Calculated properties

compound & symmetry & system & method & theoretical band gap [eV] & measured \\
\hline
cubic C & #227 & at a pressure of 6 GPa & HSE06@PBE & 5.3 & C (diamond, Fd-3m) at ambient pressure: band gap = 5.47 eV (300 K) \\
zinc blende GaP & #216 & under biaxial strain of -3% in the (111) plane, other dimensions fixed & GLLB-SC & 2.1 & unstrained GaP (cubic, F-43m): band gap = 2.26 eV (300 K) \\
HfTaCu2 & P-6m2 & - & vdW-DF-cx & 0.0 & - \\
CsN2 & I4/mmm & - & GGA-PBEsol & 0.0 & - \\
tetragonal TlInSe2 & - & - & GGA-PBEsol & 0.4 & band gap = 1.21 eV (single crystal, indirect) \\
rutile ZnF2 & #136 & at a pressure of 9 GPa & GGA-PBEsol & 3.4 & ZnF2 (P42/mnm) at ambient pressure: band gap = 7.0 eV \\
rhombohedral InBP2 & #166 & - & GGA-PBE & 0.0 & - \\
hexagonal NiCu3 & #187 & - & RPBE & 0.0 & Cu0.75Ni0.25 (alloy, Fm-3m): band gap = 0 eV (metallic, no gap) \\